Calculated properties

According to r²SCAN+rVV10 with HSE06 band edges, the Cs vacancy (VCs) in orthorhombic CsAgCl₂ (remark: further charges may be stable) has a number of singly occupied orbitals in the 0 charge state of 1 and a number of singly occupied orbitals in the -1 charge state of 0.00.
According to r²SCAN+rVV10 with HSE06 band edges, a Li-for-Be substitution (LiBe) in tetragonal silver beryllium tin selenide Ag₂BeSnSe₄ (I-42m) has a number of singly occupied orbitals in the 0 charge state of 1 and a number of singly occupied orbitals in the -1 charge state of 0.00.